Relaxed structures from a DFT study of a Ge dangling bond (backed by two Ge and one O) near the interface of HfO2 on Ge(001)

They can include metastable forms and reference structures, such as a clean host or a free molecule. Learned potentials proposed many of the starting structures, and made any amorphous part.

A reaction's end (FGe88H4Hf37O86, net moment 1 μB), relaxed in r2SCAN:
216
Lattice="11.3521 0 0 0 11.3521 0 -0.0988 -0.4446 27.7928" pbc="T T T"
Ge 0.437 2.494 0.495
Ge 8.158 5.527 0.519
Ge 5.899 7.992 0.5
Ge 2.699 0.053 0.618
Ge 8.617 0.219 0.608
Ge 5.143 3.241 0.691
Ge 3.352 5.029 0.705
Ge 10.764 9.08 0.653
Ge 9.871 6.974 1.661
Ge 7.118 9.844 1.711
Ge 4.236 1.37 1.963
Ge 10.086 1.474 2.04
Ge 1.524 4.094 1.999
Ge 4.245 6.93 1.966
Ge 1.324 9.922 1.982
Ge 6.96 4.117 2.064
Ge 11.284 5.546 3.189
Ge 8.524 8.416 3.216
Ge 5.677 11.205 3.228
Ge 2.785 8.421 3.283
Ge 8.529 2.791 3.398
Ge 0.008 -0.047 3.49
Ge 2.825 2.673 3.484
Ge 5.67 5.624 3.484
Ge 7.098 1.263 4.699
Ge 1.358 6.957 4.661
Ge 4.244 9.834 4.714
Ge 9.887 9.812 4.747
Ge 4.245 4.148 4.824
Ge 9.947 4.22 4.799
Ge 7.122 7.074 4.783
Ge 1.416 1.33 4.922
Ge 2.783 5.584 6.143
Ge -0.021 8.382 6.124
Ge 5.7 2.7 6.152
Ge 8.516 5.638 6.2
Ge 5.662 8.446 6.184
Ge 2.861 11.224 6.224
Ge 8.484 11.234 6.166
Ge 11.322 2.768 6.254
Ge 4.292 1.317 7.615
Ge 9.894 1.302 7.607
Ge 1.42 4.195 7.627
Ge 7.095 4.153 7.563
Ge 4.209 6.996 7.561
Ge 9.94 7.023 7.63
Ge 1.396 9.783 7.57
Ge 7.09 9.845 7.616
Ge 5.694 -0.1 9.039
Ge 2.86 2.758 9.007
Ge 8.509 2.766 9.01
Ge -0.003 5.596 9.038
Ge 5.632 5.559 8.959
Ge 2.792 8.382 9.008
Ge 8.531 8.458 9.043
Ge -0.025 11.206 8.982
Ge 1.403 1.301 10.339
Ge 7.066 6.988 10.344
Ge 7.112 1.344 10.434
Ge 9.963 4.152 10.44
Ge 4.225 9.812 10.38
Ge 4.245 4.188 10.469
Ge 1.365 7.017 10.491
Ge 9.955 9.856 10.521
Ge 2.802 -0.101 11.751
Ge 0.032 2.665 11.822
Ge 5.69 2.741 11.848
Ge 8.527 5.64 11.764
Ge 5.623 8.362 11.762
Ge 8.576 0.011 11.893
Ge 2.74 5.555 11.885
Ge 0.002 8.438 11.995
Ge 7.047 9.889 13.07
Ge 4.162 1.339 13.174
Ge 7.291 4.066 13.17
Ge 4.187 6.96 13.241
Ge 1.323 4.127 13.31
Ge 1.487 9.913 13.34
Ge 10.042 1.333 13.426
Ge 9.896 6.971 13.364
Ge 5.887 5.62 14.305
Ge 5.506 -0.203 14.443
Ge 8.184 8.338 14.535
Ge 9.137 3.27 14.645
Ge 10.823 5.076 14.559
Ge 3.184 8.722 14.632
Ge 2.626 2.532 14.671
O 6.749 7.208 14.707
Ge 0.267 0.071 14.891
O 4.39 9.973 15.253
O 1.481 1.331 15.525
H 6.318 0.463 15.571
O 5.823 5.19 16.027
H 11.275 5.339 15.982
O 3.527 2.842 16.122
O 2.564 8.46 16.232
O 7.981 8.797 16.246
O 10.875 10.785 16.322
O 8.754 2.99 16.368
O 2.979 5.634 16.354
O 8.443 5.922 16.672
Hf 6.551 7.105 16.853
O -0.02 7.919 17.029
O 4.92 8.034 17.223
O 4.291 0.524 17.318
Hf 1.816 6.906 17.428
O 8.044 0.502 17.47
O 5.77 3.015 17.494
Hf 7.484 4.173 17.473
Hf 3.969 4.403 17.536
O 2.053 10.647 17.543
Hf 3.986 9.788 17.57
Hf 2.4 1.316 17.682
Hf 6.165 1.084 17.932
O 0.238 5.659 17.925
Hf 0.222 9.72 18.024
O 2.177 3.335 18.097
Hf 8.143 9.823 18.124
Hf 9.805 6.731 18.198
O 6.08 10.263 18.173
O 5.822 5.607 18.37
O 0.473 1.212 18.55
Hf 9.699 1.574 18.468
O 7.587 7.705 18.516
O 9.835 10.912 18.801
O 2.787 5.682 18.89
O 1.863 8.338 18.895
O 9.835 8.632 18.868
O 8.022 2.722 18.988
O 10.446 3.487 18.957
O 8.308 5.258 18.969
Hf 0.889 4.282 19.28
O 3.939 9.897 19.591
O 2.857 1.13 19.73
O 5.737 0.962 19.84
O 4.225 3.764 19.84
Hf 6.766 6.443 19.925
O 0.541 10.212 20.062
O 7.74 10.164 20.099
O 10.227 6.134 20.179
Hf 9.06 4.029 20.458
O 5.931 8.159 20.503
Hf 0.959 0.869 20.613
O 10.067 1.397 20.573
Hf 5.748 10.237 20.58
O 1.24 2.878 20.818
Hf 3.392 5.433 20.845
Hf 2.402 9.103 20.75
Hf 4.408 2.086 20.853
Hf 9.59 10.363 20.9
O 1.242 5.447 21.01
O 7.846 5.452 21.333
O 3.328 7.361 21.33
O 5.356 5.786 21.469
O 10.449 3.926 21.923
Hf 10.977 6.748 21.939
O 9.515 8.555 21.871
O 8.051 3.021 22.039
O 2.001 10.861 21.984
O 0.881 8.342 22.149
O 4.153 9.553 22.055
O 5.429 0.326 22.208
O 10.883 -0.107 22.334
O 8.356 0.14 22.261
O 5.338 3.16 22.439
Hf 5.148 7.771 22.397
O 3.216 1.757 22.456
O 3.05 4.387 22.533
Hf 1.024 3.883 22.613
Hf 9.666 1.854 22.711
Hf 6.756 4.513 22.736
O 6.73 9.251 22.689
Hf 3.643 -0.1 23.264
O 0.333 2.076 23.419
O 9.553 6.441 23.372
O 6.753 6.72 23.374
Hf 0.597 9.926 23.437
O 0.677 5.722 23.517
Hf 8.371 8.209 23.62
Hf 6.888 -0.111 23.674
Hf 3.91 3.184 23.956
O 4.574 7.507 24.336
O 2.436 9.9 24.335
O 9.51 3.375 24.433
O 10.286 9.124 24.37
O 9.039 0.956 24.519
O 5.022 10.452 24.624
O 6.529 1.705 24.653
O 1.902 3.684 24.67
O 7.355 4.54 24.702
O 4.872 4.745 24.764
O 3.128 1.389 24.898
O 7.914 9.872 24.872
O 0.218 -0.082 25.096
Hf 9.36 5.356 25.071
Hf 1.154 1.72 25.254
Hf 6.077 6.318 25.296
Hf 1.461 5.616 25.431
O 8.122 6.987 25.457
Hf 3.864 9.039 25.523
Hf 9.65 10.669 25.533
Hf 8.085 2.494 25.573
O 2.218 7.542 25.686
O 11.037 5.62 26.131
H 1.509 7.99 26.185
O 5.276 7.865 26.642
O -0.083 2.527 26.657
O 8.333 0.779 26.937
O 8.574 4.134 26.914
O 2.621 4.994 26.942
F 0.1 8.32 26.884
H 5.525 2.418 27.066
O 3.373 9.947 27.235
O 9.733 10.033 27.517
O 1.565 0.858 27.577
O 6.67 6.058 27.599

A reaction's end (FGe88H4Hf37O86, net moment 1 μB), relaxed in r2SCAN under constraints:
216
Lattice="11.3521 0 0 0 11.3521 0 -0.0988 -0.4446 27.7928" pbc="T T T"
Ge 0.384 2.443 0.447
Ge 8.121 5.479 0.521
Ge 5.856 7.958 0.516
Ge 2.684 0.047 0.588
Ge 8.415 0.298 0.666
Ge 5.101 3.239 0.696
Ge 3.32 5.02 0.687
Ge 10.512 9.265 0.921
Ge 9.794 6.973 1.627
Ge 7.013 9.86 1.744
Ge 1.455 4.093 1.936
Ge 4.181 1.379 1.967
Ge 10.038 1.443 2.032
Ge 4.197 6.913 1.973
Ge 1.313 9.93 1.953
Ge 6.92 4.097 2.078
Ge 11.267 5.591 3.154
Ge 8.477 8.454 3.208
Ge 2.753 8.425 3.279
Ge 5.605 11.223 3.262
Ge 8.506 2.788 3.393
Ge -0.003 -0.034 3.485
Ge 2.767 2.705 3.463
Ge 5.641 5.629 3.486
Ge 7.06 1.28 4.705
Ge 1.325 6.981 4.661
Ge 9.86 9.836 4.74
Ge 4.179 9.859 4.733
Ge 4.202 4.162 4.814
Ge 9.893 4.265 4.762
Ge 7.077 7.099 4.785
Ge 1.379 1.366 4.921
Ge 2.752 5.606 6.138
Ge 11.296 8.406 6.123
Ge 2.815 -0.09 6.235
Ge 8.454 -0.096 6.162
Ge 5.662 2.724 6.15
Ge 11.285 2.825 6.228
Ge 8.48 5.67 6.195
Ge 5.616 8.475 6.185
Ge 4.263 1.344 7.619
Ge 9.855 1.349 7.587
Ge 1.384 4.231 7.626
Ge 7.06 4.181 7.56
Ge 4.171 7.024 7.561
Ge 9.911 7.048 7.628
Ge 1.356 9.814 7.573
Ge 7.054 9.876 7.614
Ge 5.666 -0.068 9.046
Ge 11.294 -0.096 8.969
Ge 2.83 2.792 9
Ge 8.477 2.798 9.012
Ge -0.032 5.63 9.045
Ge 5.604 5.594 8.956
Ge 2.761 8.416 9.011
Ge 8.504 8.49 9.033
Ge 1.376 1.339 10.332
Ge 7.044 7.023 10.336
Ge 7.085 1.377 10.442
Ge 9.935 4.181 10.445
Ge 4.199 9.841 10.385
Ge 4.218 4.22 10.463
Ge 1.339 7.054 10.496
Ge 9.924 9.898 10.508
Ge 2.772 -0.063 11.745
Ge 0.018 2.702 11.825
Ge 8.492 5.672 11.76
Ge 5.617 8.401 11.76
Ge 8.554 0.044 11.9
Ge 5.661 2.778 11.852
Ge 2.723 5.593 11.885
Ge -0.022 8.487 11.991
Ge 7.031 9.925 13.09
Ge 4.132 1.369 13.172
Ge 7.252 4.113 13.178
Ge 4.182 7.002 13.227
Ge 1.309 4.168 13.316
Ge 9.869 7.007 13.345
Ge 1.454 9.972 13.347
Ge 10.02 1.375 13.424
Ge 5.858 5.668 14.334
Ge 5.489 -0.156 14.457
Ge 10.795 5.116 14.548
Ge 8.176 8.366 14.548
Ge 9.108 3.31 14.632
Ge 3.189 8.784 14.585
Ge 2.608 2.565 14.68
O 6.744 7.239 14.748
Ge 0.238 0.134 14.92
O 4.393 10.004 15.268
O 1.451 1.391 15.538
H 6.301 0.53 15.572
H 11.249 5.387 15.972
O 3.566 2.83 16.105
O 5.801 5.22 16.051
O 2.567 8.455 16.16
O 8.738 3.006 16.344
O 3.012 5.623 16.297
O 8.044 8.802 16.271
O 10.84 10.869 16.366
O 8.45 5.925 16.695
Hf 6.582 7.112 16.898
O 0.015 7.986 17.103
O 4.925 8.024 17.248
O 4.321 0.528 17.382
Hf 1.896 6.917 17.38
O 2.072 10.683 17.447
O 8.1 0.507 17.488
O 5.802 3.014 17.491
Hf 7.522 4.18 17.514
Hf 4.013 4.403 17.495
Hf 3.976 9.761 17.601
Hf 2.44 1.334 17.713
O 0.304 5.681 17.822
Hf 6.207 1.089 17.965
Hf 0.28 9.801 18.02
O 2.196 3.353 18.068
Hf 8.172 9.86 18.13
O 6.137 10.262 18.141
Hf 9.859 6.782 18.19
O 5.909 5.61 18.398
Hf 9.723 1.589 18.512
O 7.662 7.705 18.539
O 0.493 1.189 18.592
O 2.866 5.692 18.833
O 2.129 8.399 18.774
O 10.488 3.518 18.884
O 9.866 10.964 18.945
O 8.033 2.703 18.987
O 8.394 5.227 19.012
O 9.874 8.694 18.962
Hf 0.915 4.341 19.232
O 4.018 9.965 19.618
O 2.869 1.148 19.745
O 4.271 3.736 19.798
O 5.783 0.944 19.881
Hf 6.869 6.424 19.966
O 0.725 10.194 19.991
O 10.379 6.192 20.055
O 7.761 10.146 20.127
Hf 9.176 3.965 20.491
O 6.002 8.137 20.548
Hf 0.943 0.888 20.64
Hf 5.786 10.219 20.643
O 10.065 1.701 20.662
Hf 2.48 9.082 20.704
Hf 4.435 2.08 20.841
O 1.242 2.907 20.777
Hf 3.461 5.408 20.795
Hf 9.605 10.063 20.89
O 1.364 5.457 20.955
O 3.396 7.332 21.295
O 7.938 5.397 21.363
O 5.427 5.74 21.452
O 9.417 8.286 21.8
O 10.558 4.376 21.905
Hf 10.961 6.621 21.928
O 0.872 8.309 22.009
O 2.06 10.848 21.977
O 10.904 -0.2 22.139
O 8.176 2.978 22.096
O 4.197 9.504 22.066
O 5.528 0.229 22.286
O 8.42 -0.032 22.37
O 3.281 1.698 22.448
O 5.394 3.11 22.447
Hf 5.17 7.702 22.416
O 3.114 4.332 22.483
Hf 1.069 3.917 22.559
Hf 6.824 4.444 22.743
Hf 9.605 1.633 22.778
O 6.76 9.131 22.793
Hf 3.715 -0.151 23.281
O 0.31 2.059 23.263
Hf 0.703 9.871 23.307
O 6.744 6.606 23.41
O 0.85 5.791 23.494
O 9.599 6.332 23.465
Hf 8.379 8.042 23.67
Hf 6.946 -0.287 23.814
Hf 3.909 3.139 23.939
O 10.36 9.002 24.133
O 2.491 9.796 24.279
O 4.539 7.416 24.351
O 9.518 3.215 24.459
O 1.881 3.651 24.615
O 9.069 0.731 24.739
O 6.565 1.574 24.651
O 7.345 4.426 24.717
O 5.051 10.368 24.684
O 4.851 4.661 24.823
O 0.275 -0.12 24.905
O 3.09 1.343 24.876
O 8.034 9.675 24.967
Hf 1.108 1.711 25.143
Hf 9.352 5.207 25.116
Hf 6.052 6.219 25.325
Hf 1.482 5.639 25.416
O 8.115 6.854 25.494
Hf 3.84 8.962 25.549
Hf 9.885 10.321 25.537
Hf 8.072 2.348 25.639
O 2.108 7.584 25.82
O 11.061 5.579 26.111
H 1.34 8.129 26.111
F 0.02 9.021 26.52
O 11.228 2.443 26.599
O 5.251 7.795 26.649
O 8.583 4.102 26.931
O 2.685 4.972 26.888
H 5.44 2.438 27.059
O 3.406 9.95 27.236
O 7.931 1.053 27.251
O 1.519 0.811 27.552
O 6.63 6.012 27.627
O 9.476 10.063 27.567

A reaction's end (FGe88H4Hf37O86, net moment 1 μB), relaxed in r2SCAN:
216
Lattice="11.3521 0 0 0 11.3521 0 -0.0988 -0.4446 27.7928" pbc="T T T"
H 2.807 7.792 0.405
Ge 0.309 2.408 0.467
Ge 8.093 5.475 0.53
Ge 5.833 7.962 0.47
Ge 2.633 0.021 0.61
Ge 3.266 4.883 0.602
Ge 11.01 8.83 0.62
Ge 5.109 3.176 0.675
Ge 8.708 11.29 0.737
Ge 3.762 7.139 1.46
Ge 9.779 6.946 1.687
Ge 7.039 9.758 1.759
Ge 1.424 4.047 1.942
Ge 4.173 1.338 1.955
Ge 10.044 1.403 2.085
Ge 6.892 4.074 2.072
Ge 1.313 9.933 2.067
Ge 11.281 5.578 3.172
Ge 5.637 11.203 3.232
Ge 2.755 8.402 3.334
Ge 8.475 8.396 3.261
Ge 8.478 2.749 3.392
Ge 5.597 5.602 3.439
Ge 2.748 2.652 3.456
Ge 11.321 11.294 3.549
Ge 7.051 1.254 4.711
Ge 9.901 4.226 4.739
Ge 1.331 6.957 4.693
Ge 4.231 9.827 4.726
Ge 4.181 4.14 4.784
Ge 7.055 7.034 4.768
Ge 9.85 9.796 4.774
Ge 1.4 1.32 4.942
Ge 5.658 2.714 6.138
Ge 2.765 5.576 6.146
Ge 11.306 8.385 6.146
Ge 11.304 2.803 6.221
Ge 8.494 5.629 6.186
Ge 5.652 8.45 6.184
Ge 2.855 11.224 6.239
Ge 8.457 11.241 6.171
Ge 7.062 4.164 7.549
Ge 4.191 7.006 7.548
Ge 4.279 1.332 7.625
Ge 9.871 1.338 7.577
Ge 1.395 4.211 7.627
Ge 9.913 7.027 7.631
Ge 1.38 9.794 7.573
Ge 7.075 9.86 7.618
Ge 5.7 -0.076 9.043
Ge 11.319 -0.103 8.956
Ge 2.846 2.783 9.004
Ge 8.493 2.791 8.993
Ge -0.008 5.625 9.042
Ge 5.625 5.592 8.953
Ge 2.789 8.398 9.001
Ge 8.522 8.483 9.041
Ge 1.396 1.326 10.326
Ge 7.053 7.028 10.343
Ge 7.125 1.372 10.435
Ge 9.947 4.182 10.42
Ge 4.232 9.826 10.361
Ge 4.237 4.225 10.456
Ge 1.371 7.052 10.495
Ge 9.955 9.897 10.503
Ge 2.824 -0.076 11.709
Ge 8.527 5.688 11.743
Ge 0.028 2.707 11.79
Ge 5.689 2.778 11.822
Ge 5.626 8.405 11.776
Ge 8.602 0.052 11.905
Ge 2.75 5.599 11.895
Ge 0.024 8.501 11.989
Ge 4.163 1.37 13.125
Ge 7.28 4.117 13.13
Ge 7.052 9.947 13.079
Ge 1.324 4.149 13.276
Ge 4.19 7.016 13.271
Ge 9.911 7.023 13.334
Ge 1.534 9.979 13.327
Ge 10.092 1.387 13.43
Ge 5.905 5.676 14.3
Ge 5.519 -0.118 14.445
Ge 10.829 5.118 14.517
Ge 8.221 8.398 14.52
Ge 2.695 2.612 14.626
Ge 9.127 3.328 14.582
O 6.797 7.257 14.702
Ge 3.212 8.801 14.663
Ge 0.416 0.198 14.889
O 4.397 10.077 15.275
H 6.306 0.577 15.567
O 1.63 1.425 15.578
O 3.851 3.221 15.735
H 11.286 5.382 15.938
O 5.883 5.263 16.027
O 8.071 8.863 16.239
O 8.696 3.06 16.276
O 3.046 5.787 16.27
O 2.584 8.536 16.253
O 11.039 10.817 16.272
O 8.501 5.982 16.659
Hf 6.634 7.158 16.851
O -0.009 7.95 17.04
O 5.021 8.14 17.183
Hf 4.061 4.489 17.365
Hf 1.87 6.942 17.42
O 8.089 0.582 17.529
O 4.342 0.656 17.451
O 5.8 3.089 17.512
Hf 7.517 4.217 17.455
Hf 4.105 9.87 17.62
O 2.139 10.658 17.595
O 2.334 3.315 17.907
O 0.306 5.659 17.87
Hf 2.413 1.266 17.978
Hf 0.316 9.755 17.975
Hf 6.239 1.207 18.083
Hf 8.152 9.902 18.11
Hf 9.874 6.748 18.178
O 6.166 10.366 18.164
O 5.862 5.689 18.351
O 7.677 7.775 18.512
Hf 9.732 1.584 18.595
O 0.489 1.277 18.668
O 9.932 10.884 18.685
O 2.866 5.643 18.81
O 10.479 3.529 18.906
O 8.334 5.295 18.946
O 1.939 8.359 18.884
O 8.022 2.758 18.972
O 9.981 8.613 19.033
Hf 1 4.229 19.153
O 4.064 9.914 19.636
O 2.844 1.073 19.937
Hf 6.819 6.498 19.924
O 5.807 0.963 19.989
O 4.24 3.686 19.97
O 0.617 10.273 20.027
O 10.269 6.124 20.086
O 7.895 10.216 20.149
Hf 9.146 4.126 20.439
O 6.015 8.213 20.531
O 10.034 1.494 20.651
O 1.204 2.899 20.745
Hf 2.455 9.123 20.737
Hf 9.828 9.915 20.707
Hf 3.426 5.404 20.803
Hf 5.864 10.278 20.754
Hf 0.873 0.893 20.884
O 1.321 5.399 20.888
Hf 4.433 2.049 21.038
O 7.898 5.519 21.314
O 3.355 7.362 21.265
O 5.39 5.784 21.428
O 9.409 8.318 21.84
O 10.494 4.353 21.927
Hf 10.912 6.599 21.936
O 8.106 3.106 21.988
O 0.793 8.289 21.981
O 4.14 9.559 22.076
O 1.919 10.826 22.085
O 10.721 10.967 22.245
O 5.32 0.344 22.364
Hf 5.123 7.766 22.379
O 8.066 0.312 22.544
O 3.129 1.766 22.542
Hf 1.006 3.911 22.524
O 3.048 4.433 22.559
Hf 9.428 1.675 22.707
O 5.327 3.138 22.652
Hf 6.786 4.526 22.702
O 6.692 9.28 22.727
O 0.286 1.912 23.067
O 6.739 6.728 23.334
Hf 3.546 -0.145 23.389
O 9.532 6.394 23.447
Hf 0.569 9.74 23.408
O 0.77 5.788 23.477
Hf 8.336 8.144 23.658
Hf 6.697 -0.216 23.925
Hf 3.754 3.244 24.038
O 4.602 7.494 24.296
O 2.412 9.646 24.253
O 9.492 3.323 24.424
O 10.277 8.956 24.368
O 1.664 3.601 24.552
O 7.274 4.625 24.635
O 9.534 0.862 24.688
O 4.89 10.445 24.733
O 2.872 1.334 24.934
O 7.978 9.847 24.931
O 6.897 1.536 24.984
O 4.71 4.736 24.955
O 0.346 -0.313 25.085
Hf 0.89 1.653 25.051
Hf 9.262 5.319 25.094
Hf 6.022 6.29 25.262
Hf 1.395 5.613 25.43
O 8.067 6.99 25.485
Hf 3.632 8.78 25.6
Hf 9.771 10.457 25.631
Hf 8.508 2.242 25.807
O 2.38 7.257 25.78
O 10.936 5.602 26.131
O 10.973 2.277 26.623
O 5.33 7.881 26.599
O 2.42 4.524 26.842
F 0.274 8.216 26.846
O 8.538 4.068 26.947
O 8.567 0.456 27.04
H 5.491 2.331 27.065
O 3.285 9.906 27.245
O 1.436 0.788 27.63
O 6.629 6.023 27.638
O 9.8 9.678 27.704

A reaction's end (FGe88H4Hf37O86, net moment 1 μB), relaxed in r2SCAN:
216
Lattice="11.3521 0 0 0 11.3521 0 -0.0988 -0.4446 27.7928" pbc="T T T"
Ge 0.448 2.437 0.469
Ge 8.137 5.478 0.542
F 1.389 7.203 0.478
Ge 5.892 7.963 0.519
Ge 11.314 8.404 0.457
Ge 8.696 0.097 0.566
Ge 3.349 4.991 0.64
Ge 2.679 -0.002 0.652
Ge 5.134 3.199 0.698
Ge 7.108 9.84 1.693
Ge 9.794 6.93 1.751
Ge 1.508 4.086 1.943
Ge 4.22 6.891 1.945
Ge 4.22 1.339 1.968
Ge 10.075 1.432 2.002
Ge 1.286 9.86 1.978
Ge 6.941 4.069 2.078
Ge 11.3 5.543 3.192
Ge 8.485 8.432 3.231
Ge 5.68 11.192 3.229
Ge 2.79 8.401 3.278
Ge 8.526 2.743 3.377
Ge 2.806 2.672 3.458
Ge 5.654 5.601 3.471
Ge 11.33 11.274 3.457
Ge 7.093 1.244 4.705
Ge 1.369 6.952 4.667
Ge 4.245 9.818 4.708
Ge 4.23 4.13 4.815
Ge 9.932 4.198 4.763
Ge 7.1 7.056 4.776
Ge 9.881 9.799 4.751
Ge 1.409 1.303 4.885
Ge 5.691 2.693 6.146
Ge 2.782 5.568 6.146
Ge -0.022 8.373 6.122
Ge 11.325 2.761 6.22
Ge 8.517 5.627 6.179
Ge 5.656 8.439 6.185
Ge 2.863 11.219 6.208
Ge 8.479 11.22 6.169
Ge 4.288 1.312 7.614
Ge 9.885 1.309 7.588
Ge 1.411 4.186 7.625
Ge 7.087 4.152 7.554
Ge 4.203 6.989 7.559
Ge 9.935 7.016 7.623
Ge 1.394 9.785 7.559
Ge 7.083 9.84 7.624
Ge -0.026 -0.132 8.963
Ge 5.694 -0.096 9.048
Ge 2.858 2.756 9.007
Ge 8.502 2.768 9
Ge -0.01 5.596 9.04
Ge 5.634 5.563 8.959
Ge 2.788 8.382 8.999
Ge 8.528 8.452 9.046
Ge 1.394 1.304 10.336
Ge 7.12 1.354 10.444
Ge 9.946 4.154 10.436
Ge 7.062 6.987 10.356
Ge 4.22 9.806 10.373
Ge 4.249 4.19 10.469
Ge 1.363 7.028 10.491
Ge 9.956 9.87 10.511
Ge 2.793 -0.108 11.734
Ge 0.023 2.679 11.811
Ge 8.513 5.63 11.778
Ge 5.625 8.374 11.768
Ge 8.596 0.027 11.911
Ge 5.694 2.748 11.861
Ge 2.739 5.564 11.881
Ge 0.005 8.462 12
Ge 4.143 1.333 13.143
Ge 7.052 9.909 13.077
Ge 7.279 4.073 13.217
Ge 4.179 6.978 13.242
Ge 1.317 4.13 13.292
Ge 9.891 6.982 13.35
Ge 1.485 9.95 13.363
Ge 10.07 1.364 13.455
Ge 5.867 5.648 14.325
Ge 5.502 -0.175 14.436
Ge 8.191 8.35 14.533
Ge 2.672 2.58 14.639
Ge 10.837 5.102 14.553
Ge 3.188 8.748 14.63
Ge 9.154 3.294 14.683
O 6.751 7.232 14.727
Ge 0.332 0.157 14.952
O 4.412 9.985 15.262
H 6.298 0.524 15.556
O 1.579 1.396 15.598
O 3.806 3.145 15.798
H -0.058 5.389 15.97
O 5.801 5.26 16.055
O 2.567 8.509 16.233
O 2.972 5.734 16.289
O 8.039 8.809 16.251
O 8.824 3.015 16.421
O 10.911 10.892 16.385
O 8.441 5.94 16.694
Hf 6.576 7.136 16.876
O -0.041 7.984 17.076
O 4.251 0.594 17.333
O 4.91 8.016 17.268
Hf 4.029 4.467 17.386
Hf 1.828 6.949 17.424
O 8.05 0.565 17.488
O 5.828 3.041 17.481
Hf 7.529 4.199 17.521
Hf 4.023 9.793 17.564
O 2.06 10.619 17.581
Hf 6.142 1.106 17.923
Hf 2.352 1.25 17.854
O 2.268 3.309 17.906
O 0.263 5.697 17.916
O 6.092 10.293 18.011
Hf 0.221 9.775 18.072
Hf 8.138 9.892 18.101
Hf 9.824 6.803 18.213
O 5.879 5.621 18.393
Hf 9.694 1.642 18.499
O 7.624 7.74 18.527
O 0.454 1.245 18.648
O 2.834 5.66 18.811
O 10.498 3.559 18.935
O 1.871 8.342 18.922
O 9.811 10.993 18.886
O 8.062 2.776 19.045
O 8.359 5.289 19.005
O 9.839 8.718 18.956
Hf 1.001 4.259 19.164
O 3.982 9.896 19.598
O 5.731 0.93 19.841
O 2.824 1.095 19.838
O 4.221 3.725 19.831
Hf 6.814 6.467 19.949
O 10.245 6.256 20.137
O 7.692 10.145 20.071
O 0.588 10.264 20.077
Hf 9.169 4.094 20.489
O 5.937 8.162 20.53
O 10.091 1.618 20.668
Hf 5.738 10.236 20.662
Hf 0.876 0.902 20.784
O 1.24 2.924 20.761
Hf 3.432 5.431 20.784
Hf 2.397 9.112 20.757
Hf 4.418 2.075 20.867
O 1.319 5.449 20.91
Hf 9.549 10.195 20.889
O 3.343 7.36 21.305
O 7.882 5.472 21.364
O 5.385 5.778 21.464
O 9.442 8.454 21.894
O 10.529 4.391 21.963
Hf 10.961 6.661 21.951
O 8.148 3.066 22.075
O 0.849 8.333 22.113
O 4.121 9.545 22.082
O 1.956 10.867 22.073
O 8.303 0.084 22.226
O 10.803 -0.218 22.291
O 5.413 0.308 22.253
O 5.373 3.125 22.442
Hf 5.126 7.749 22.409
O 3.216 1.751 22.468
Hf 1.061 3.942 22.534
O 3.099 4.381 22.485
Hf 9.566 1.723 22.726
Hf 6.765 4.511 22.738
O 6.695 9.235 22.716
O 0.306 2.049 23.197
Hf 3.622 -0.113 23.305
O 6.742 6.698 23.399
Hf 0.582 9.86 23.448
O 0.866 5.823 23.506
O 9.593 6.417 23.468
Hf 6.878 -0.164 23.73
Hf 8.356 8.134 23.677
Hf 3.902 3.173 23.934
O 4.555 7.495 24.35
O 10.299 9.042 24.424
O 2.418 9.826 24.363
O 8.899 0.837 24.513
O 9.523 3.254 24.48
O 1.842 3.661 24.573
O 6.466 1.67 24.684
O 7.359 4.481 24.7
O 4.887 4.732 24.708
O 5.005 10.445 24.663
O 3.05 1.366 24.891
O 7.893 9.784 24.904
O 0.154 -0.064 25.022
Hf 1.08 1.738 25.13
Hf 9.337 5.274 25.105
Hf 6.057 6.287 25.315
Hf 1.478 5.605 25.419
O 8.1 6.911 25.491
Hf 8.042 2.418 25.603
Hf 3.856 9.022 25.558
Hf 9.636 10.58 25.574
O 2.251 7.499 25.898
O 11.042 5.606 26.106
O -0.043 2.495 26.629
O 5.275 7.827 26.654
O 2.749 4.805 26.796
O 8.568 4.095 26.933
H 2.127 7.481 26.863
O 8.322 0.763 26.966
H 5.537 2.379 27.078
O 3.402 9.897 27.291
O 9.736 9.927 27.478
O 1.542 0.774 27.595
O 6.66 6.02 27.624
